Task: estimate the G0W0@ωB97X-D3(BJ)//ωB97X-D3(BJ) result for gaseous YCl2(NEt2) (name: dichloro(diethylamido)yttrium) (remark: not checked against measurements).
Answer: binding energy of occupied level 7, counted from the highest, with levels of like energy grouped 12.0 eV, binding energy of occupied level 8, counted from the highest, with levels of like energy grouped 12.8 eV, binding energy of occupied level 9, counted from the highest, with levels of like energy grouped 13.2 eV, binding energy of occupied level 10, counted from the highest, with levels of like energy grouped 14.0 eV, binding energy of occupied level 11, counted from the highest, with levels of like energy grouped 14.7 eV and binding energy of occupied level 12, counted from the highest, with levels of like energy grouped 15.2 eV

Q: What does G0W0@ωB97X-D3(BJ)//ωB97X-D3(BJ) give for gaseous NbCl5(OH2) (name: aquapentachloroniobium) (remark: not checked against measurements)?
A: The binding energy of occupied level 7, counted from the highest, with levels of like energy grouped is 13.4 eV, the binding energy of occupied level 8, counted from the highest, with levels of like energy grouped is 13.4 eV, the binding energy of occupied level 9, counted from the highest, with levels of like energy grouped is 13.6 eV, the binding energy of occupied level 10, counted from the highest, with levels of like energy grouped is 13.8 eV, the binding energy of occupied level 11, counted from the highest, with levels of like energy grouped is 14.1 eV and the binding energy of occupied level 12, counted from the highest, with levels of like energy grouped is 15.2 eV.

Task: estimate the G0W0@ωB97X-D3(BJ)//ωB97X-D3(BJ) result for gaseous SnF2Br (name: bromodifluorotin) (remark: not checked against measurements).
Answer: binding energy of occupied level 7, counted from the highest, with levels of like energy grouped 15.0 eV, binding energy of occupied level 8, counted from the highest, with levels of like energy grouped 15.0 eV, binding energy of occupied level 9, counted from the highest, with levels of like energy grouped 15.2 eV, binding energy of occupied level 10, counted from the highest, with levels of like energy grouped 15.3 eV, binding energy of occupied level 11, counted from the highest, with levels of like energy grouped 15.8 eV and binding energy of occupied level 12, counted from the highest, with levels of like energy grouped 17.5 eV

Q: What does G0W0@ωB97X-D3(BJ)//ωB97X-D3(BJ) give for gaseous Hf(NMe2)2(OMe) (name: bis(dimethylamido)(methoxo)hafnium) (remark: not checked against measurements)?
A: The binding energy of occupied level 7, counted from the highest, with levels of like energy grouped is 12.8 eV, the binding energy of occupied level 8, counted from the highest, with levels of like energy grouped is 13.1 eV, the binding energy of occupied level 9, counted from the highest, with levels of like energy grouped is 13.7 eV, the binding energy of occupied level 10, counted from the highest, with levels of like energy grouped is 14.9 eV, the binding energy of occupied level 11, counted from the highest, with levels of like energy grouped is 15.1 eV and the binding energy of occupied level 12, counted from the highest, with levels of like energy grouped is 15.2 eV.

Q: What does G0W0@ωB97X-D3(BJ)//ωB97X-D3(BJ) give for gaseous TiMeF2 (name: difluoro(methyl)titanium) (remark: not checked against measurements)?
A: The binding energy of occupied level 7, counted from the highest, with levels of like energy grouped is 15.0 eV, the binding energy of occupied level 8, counted from the highest, with levels of like energy grouped is 15.4 eV, the binding energy of occupied level 9, counted from the highest, with levels of like energy grouped is 15.8 eV, the binding energy of occupied level 10, counted from the highest, with levels of like energy grouped is 22.0 eV and the binding energy of occupied level 11, counted from the highest, with levels of like energy grouped is 35.5 eV.

Q: What does G0W0@ωB97X-D3(BJ)//ωB97X-D3(BJ) give for gaseous 2-C4F8 (name: (E)-octafluoro-2-butene)?
A: The binding energy of occupied level 7, counted from the highest, with levels of like energy grouped is 17.6 eV, the binding energy of occupied level 8, counted from the highest, with levels of like energy grouped is 17.9 eV, the binding energy of occupied level 9, counted from the highest, with levels of like energy grouped is 18.4 eV and the binding energy of occupied level 10, counted from the highest, with levels of like energy grouped is 19.6 eV.

Task: estimate the G0W0@ωB97X-D3(BJ)//ωB97X-D3(BJ) result for gaseous Ni(CO)3(PH3) (name: tricarbonyl(phosphine)nickel) (remark: not checked against measurements).
Answer: binding energy of occupied level 7, counted from the highest, with levels of like energy grouped 15.8 eV, binding energy of occupied level 8, counted from the highest, with levels of like energy grouped 16.1 eV, binding energy of occupied level 9, counted from the highest, with levels of like energy grouped 18.8 eV, binding energy of occupied level 10, counted from the highest, with levels of like energy grouped 19.0 eV, binding energy of occupied level 11, counted from the highest, with levels of like energy grouped 21.6 eV and binding energy of occupied level 12, counted from the highest, with levels of like energy grouped 34.8 eV

Q: What does G0W0@ωB97X-D3(BJ)//ωB97X-D3(BJ) give for gaseous CuEt (name: ethylcopper) (remark: not checked against measurements)?
A: The binding energy of occupied level 7, counted from the highest, with levels of like energy grouped is 14.7 eV, the binding energy of occupied level 8, counted from the highest, with levels of like energy grouped is 19.5 eV and the binding energy of occupied level 9, counted from the highest, with levels of like energy grouped is 23.3 eV.